With r2SCAN+D3(BJ), we obtain for Sc3Br2ClI6 (Cm) (remark: doubtful) a hole effective mass mh* harmonically averaged over directions of 1.825 m₀. Calculations on AlBAs2 (R3m) (+1% biaxial strain parallel to (0001)) with TPSS yield a cell volume per atom of 18.9 Å^3/atom.